{"formula": "Li2PtH2", "sg": "I4/mmm", "xc": "phonons alone in r²SCAN, at 300 K", "mean free path of electrons at 300 K in r2SCAN [nm]": 35.2}
{"formula": "Li2Pt2H3", "sg": "Cmmm", "xc": "phonons alone in r²SCAN, at 300 K", "mean free path of electrons at 300 K in r2SCAN [nm]": 25.5}
{"formula": "HfBe5", "sg": "P6/mmm", "xc": "phonons alone in r²SCAN, at 300 K", "mean free path of electrons at 300 K in r2SCAN [nm]": 9.9}
{"formula": "Pd2Be", "sg": "I4/mmm", "xc": "phonons alone in r²SCAN, at 300 K", "mean free path of electrons at 300 K in r2SCAN [nm]": 28.6}
{"formula": "Sc2SbTe", "sg": "P6_3/mmc", "xc": "phonons alone in r²SCAN, at 300 K", "mean free path of electrons at 300 K in r2SCAN [nm]": 6.1}
{"formula": "LaNiZn", "sg": "P-62m", "xc": "phonons alone in r²SCAN, at 300 K", "mean free path of electrons at 300 K in r2SCAN [nm]": 2.4}
{"formula": "Y3AlO", "sg": "Pm-3m", "xc": "phonons alone in r²SCAN, at 300 K", "mean free path of electrons at 300 K in r2SCAN [nm]": 5.0}
{"formula": "B2 LuZn", "sg": "Pm-3m", "xc": "phonons alone in r²SCAN, at 300 K", "mean free path of electrons at 300 K in r2SCAN [nm]": 5.6}
{"formula": "LiNiAlSi", "sg": "F-43m", "xc": "phonons alone in r²SCAN, at 300 K", "mean free path of electrons at 300 K in r2SCAN [nm]": 16.4}
{"formula": "NaPdH3", "sg": "Pm-3m", "xc": "phonons alone in r²SCAN, at 300 K", "mean free path of electrons at 300 K in r2SCAN [nm]": 64.5}
{"formula": "Sc2MgRu", "sg": "P4/mmm", "xc": "phonons alone in r²SCAN, at 300 K", "mean free path of electrons at 300 K in r2SCAN [nm]": 14.3}
{"formula": "LiHoIn2", "sg": "Cmcm", "xc": "phonons alone in r²SCAN, at 300 K", "mean free path of electrons at 300 K in r2SCAN [nm]": 8.5}